formula & case & method & remark & result \\
\hline
a-Ta$_2$O$_5$ with a surface OH coverage of 4.7 per nm² & reaction Si(nPr)(OMe)3 → Si(nPr)(OMe)2* + OMe* (Si(nPr)(OMe)3 = trimethoxy(propyl)silane), at a gas pressure of 10 Pa, in a 1.27 nm² simulation cell & transition-state theory on rev-vdW-DF2//r²SCAN+rVV10 & this method missed its lab check on sticking probabilities; one patch of a glass that a learned potential made; the slab has a lower form & lg(k/s⁻¹) for the reaction starting from the adsorbed state, 250 °C 5.5 \\
a-Si$_3$N$_4$ with 4.3 NH$_2$/nm² and 4.3 NH/nm² & reaction [C5H9O2]* + HfCp(NMe2)3 → NMe2* + [C5H9O2]Hf(C5H5)(NMe2)2 (HfCp(NMe2)3 = (cyclopentadienyl)tris(dimethylamido)hafnium) at a full inhibitor layer of pivalic acid (bound by tBuCOOH + NH2* → C5H9O2* + NH3; 3.4 per nm²), less one molecule per cell,, at a gas pressure of 10 Pa, in a 1.16 nm² simulation cell & transition-state theory on optB88-vdW//r²SCAN+rVV10 & not checked against measurements; from a constrained structure, not a true saddle; its edge-sharing tetrahedra may be unusually reactive; one patch of a glass that a learned potential made; the slab has a lower form; with estimated vibrations & lg(k/s⁻¹) for the reaction starting from the adsorbed state, 250 °C -32.7 \\
methylated amorphous SiO$_2$ as a model for SiOCH, with 2.8 Si–CH$_3$ nm⁻² and 1.4 OH nm⁻² & reaction [C4H12NSi]* + Ru(PhEt)(Et-chd) → [C4H12NSi]Ru(PhEt)* + Et-chd (Ru(PhEt)(Et-chd) = (1-ethyl-1,4-cyclohexadiene)(ethylbenzene)ruthenium) at a full inhibitor layer of bis(dimethylamino)dimethylsilane (bound by SiMe2(NMe2)2 + H* → SiC4H12N* + C2H7N; 0.7 per nm²), at a gas pressure of 10 Pa, in a 1.45 nm² simulation cell & transition-state theory on optB88-vdW//r²SCAN+rVV10 & not checked against measurements; from a constrained structure, not a true saddle; one patch of a glass that a learned potential made; the slab may have a lower form; with estimated vibrations & lg(k/s⁻¹) for the reaction starting from the adsorbed state, 250 °C -14.5 \\
bare W(110) & reaction MoF6 → MoF5* + F* at a full inhibitor layer of acetic acid (bound by AcOH → C2H3O2* + ½ H2; 7.4 per nm²), 1.48 nm² cell, gas at 10 Pa & transition-state theory on rev-vdW-DF2//r²SCAN+rVV10 & not checked against measurements; a higher saddle may lie on the way; each molecule is taken to wait as the bound ion; the adsorbed precursor is ionized, so this holds only at about one per cell; the inhibitors move aside, over an unknown barrier; with estimated vibrations & lg(k/s⁻¹) for the reaction starting from the adsorbed state, 400 °C -18.0 \\
pristine Mo(110) & reaction Ru(tmm)(CO)3 → Ru(tmm)(CO)3* (between the inhibitors; Ru(tmm)(CO)3 = tricarbonyl(trimethylenemethane)ruthenium) at a full inhibitor layer of ethanol (bound by EtOH → C2H5O* + ½ H2; 5.9 per nm²), less one molecule per cell,, at a gas pressure of 10 Pa, in a 1.54 nm² simulation cell & transition-state theory on rev-vdW-DF2//r²SCAN+rVV10 & not checked against measurements; a lower path may exist; from a constrained structure, not a true saddle; the inhibitors move aside, over an unknown barrier; the reference layer relaxed to a lower form; the top may be a constrained point on the way into the layer; with estimated vibrations & lg(k/s⁻¹) for the reaction starting from the adsorbed state, 250 °C 0.7 \\
amorphous Si2N2O with 1.7 NH2, 3.4 OH and 3.4 NH per nm² & reaction O-H* + PH3 → O-PH2* + H2, 1.18 nm² cell, gas at 10 Pa & transition-state theory on optB88-vdW//r²SCAN+rVV10 & r2SCAN+rVV10 missed its lab check on sticking probabilities; its edge-sharing tetrahedra may be unusually reactive; one patch of a glass that a learned potential made; the slab has a lower form; with estimated vibrations & lg(k/s⁻¹) for the reaction starting from the adsorbed state, 250 °C -13.6 \\
a-HfO$_2$ with a surface OH coverage of 6.7 per nm² & reaction [I]* + HfCl4 → Cl* + [I]HfCl3* at a full inhibitor layer of iodoethane (bound by EtI → C2H5* + I*; 1.7 per nm²), less one molecule per cell,, at a gas pressure of 10 Pa, in a 1.19 nm² simulation cell & transition-state theory on ωB97M-V//r²SCAN+rVV10 & not checked against measurements; one patch of a glass that a learned potential made; with estimated vibrations & lg(k/s⁻¹) for the reaction starting from the adsorbed state, 250 °C -8.7 \\
clean TiN(100) & reaction Et2S → C4H9S* + H* (by C-H scission, with the H going to the surface's N; Et2S = diethyl sulfide), at a gas pressure of 10 Pa, in a 1.16 nm² simulation cell & transition-state theory on rev-vdW-DF2//r²SCAN+rVV10 & this method missed its lab check on sticking probabilities; with estimated vibrations & lg(k/s⁻¹) for the reaction starting from the adsorbed state, 250 °C 3.5 \\
a-Al$_2$O$_3$ with a surface OH coverage of 7.2 per nm² & reaction [C5H7O2]* + MoCp2H2 → H* + [C5H7O2]MoH(C5H5)2 (MoCp2H2 = bis(cyclopentadienyl)dihydridomolybdenum) at a full inhibitor layer of acetylacetone (enol) (bound by Hacac + OH* → C5H7O2* + H2O; 3.6 per nm²), at a gas pressure of 10 Pa, in a 1.11 nm² simulation cell & transition-state theory on rev-vdW-DF2//r²SCAN+rVV10 & not checked against measurements; from a constrained structure, not a true saddle; one patch of a glass that a learned potential made; the slab has a lower form; with estimated vibrations & lg(k/s⁻¹) for the reaction starting from the adsorbed state, 250 °C -71.6 \\
H-covered Si$_{0.5}$Ge$_{0.5}$(100)-(2×1) in which both atoms of every dimer carry one H each & reaction Si-H* + BCl3 → Si-Cl* + BHCl2, at a gas pressure of 10 Pa, in a 1.22 nm² simulation cell & transition-state theory on ωB97M-V//r²SCAN+rVV10 & r2SCAN+rVV10 missed its lab check on sticking probabilities; one random arrangement of the alloy; with estimated vibrations & lg(k/s⁻¹) for the reaction starting from the adsorbed state, 250 °C 4.8 \\
pristine Cu(111) & reaction Ru(tmm)(CO)3 → Ru(tmm)(CO)2* + CO* (Ru(tmm)(CO)3 = tricarbonyl(trimethylenemethane)ruthenium) at a full inhibitor layer of hexanethiol (bound by HexSH → C6H13S* + ½ H2; 6.1 per nm²), at a gas pressure of 10 Pa, in a 1.48 nm² simulation cell & transition-state theory on optB88-vdW//r²SCAN+rVV10 & not checked against measurements; a surface atom is drawn up, over an unknown barrier; from a constrained structure, not a true saddle; with estimated vibrations & lg(k/s⁻¹) for the reaction starting from the adsorbed state, 250 °C -68.6 \\
amorphous TiO2 with 4.1 OH per nm² & reaction O-[C6H11]* + MoO2Cl2 → O-MoOCl2(O[C6H11])* at a full inhibitor layer of 3-hexyne (bound by hexyne + H* → C6H11*; 2.7 per nm²), less one molecule per cell,, 1.46 nm² cell, gas at 10 Pa & transition-state theory on optB88-vdW//r²SCAN+rVV10 & not checked against measurements; one patch of a glass that a learned potential made; with estimated vibrations & lg(k/s⁻¹) for the reaction starting from the adsorbed state, 400 °C 0.8 \\
pristine Ru(0001) & reaction HfCp(NMe2)3 → Hf(C5H5)(NMe2)2* + NMe2* (HfCp(NMe2)3 = (cyclopentadienyl)tris(dimethylamido)hafnium) at a full inhibitor layer of methanethiol (bound by MeSH → CH3S* + ½ H2; 6.3 per nm²), less one molecule per cell,, at a gas pressure of 10 Pa, in a 1.57 nm² simulation cell & transition-state theory on rev-vdW-DF2//r²SCAN+rVV10 & not checked against measurements; the inhibitors move aside, over an unknown barrier; with estimated vibrations & lg(k/s⁻¹) for the reaction starting from the adsorbed state, 250 °C -12.3 \\
amorphous MoO$_3$ with 4.1 × 10¹⁴ OH/cm² (model of Mo native oxide) & reaction Hacac → acac* + H* (by O-H scission; Hacac = acetylacetone (enol)), at a gas pressure of 10 Pa, in a 1.46 nm² simulation cell & transition-state theory on optB88-vdW//r²SCAN+rVV10 & r2SCAN+rVV10 missed its lab check on sticking probabilities; a structure isn't fully relaxed; one patch of a glass that a learned potential made; with estimated vibrations & lg(k/s⁻¹) for the reaction starting from the adsorbed state, 250 °C 9.2 \\
H-terminated Ge(100)-(2×1), one H per surface dimer atom & reaction Ge-H* + BCl3 → Ge-BCl2* + HCl, at a gas pressure of 10 Pa, in a 1.28 nm² simulation cell & transition-state theory on rev-vdW-DF2//r²SCAN+rVV10 & this method missed its lab check on sticking probabilities; with estimated vibrations & lg(k/s⁻¹) for the reaction starting from the adsorbed state, 250 °C 0.4 \\
hydroxylated monoclinic ZrO$_2$ ($\bar{1}$11) surface with a bridging OH density of 4.5 nm⁻² & reaction [C2H3O2]* + MoCl5 → Cl* + [C2H3O2]MoCl4* at a full inhibitor layer of acetic acid (bound by AcOH + OH* → C2H3O2* + H2O; 4.5 per nm²), at a gas pressure of 10 Pa, in a 1.33 nm² simulation cell & transition-state theory on rev-vdW-DF2//r²SCAN+rVV10 & not checked against measurements; an unconfirmed saddle; other bonds change too; with estimated vibrations & lg(k/s⁻¹) for the reaction starting from the adsorbed state, 400 °C 4.8 \\
pristine Co(0001) & reaction MoO2Cl2 → MoOCl2* + O* at a full inhibitor layer of (dimethylamino)trimethylsilane (bound by SiMe3(NMe2) → SiC5H14N* + ½ H2; 2.0 per nm²), at a gas pressure of 10 Pa, in a 1.47 nm² simulation cell & transition-state theory on optB88-vdW//r²SCAN+rVV10 & not checked against measurements; its electronic state is in doubt; with estimated vibrations & lg(k/s⁻¹) for the reaction starting from the adsorbed state, 400 °C 6.3 \\